Calculated properties

copper aluminum diselenide (CuAlSe2) [R3m], (11-20) facet, 9.9 Å thin film; PBEsol; IP: 4.99 eV
CdHg2Se2Te [Cmc21], (1 0 0) facet, 19.8 Å thin film; PBEsol; IP: 5.22 eV
SnPt2S2Se4 [C2/m], two-dimensional crystal, 2-layer; rVV10; IP: 5.67 eV
IrPTe [Pca21], (010) surface, 6.1 Å film; HISS; IP: 5.85 eV
BaSrZnP2 [Cmc21], (110) surface, 8.2 Å film; PBEsol; IP: 2.87 eV
Ta2VO6 [P42/mnm], (100) surface, 9.5 Å film; r2SCAN (remark: not the ground state); IP: 5.20 eV
ordered PtS1.5Se0.5 [P21/m], two-dimensional crystal, 2-layer; BEEF-vdW; IP: 5.82 eV
Y2ScN3 [P-3m1], (11-20) surface, 8.4 Å film; LDA; IP: 3.13 eV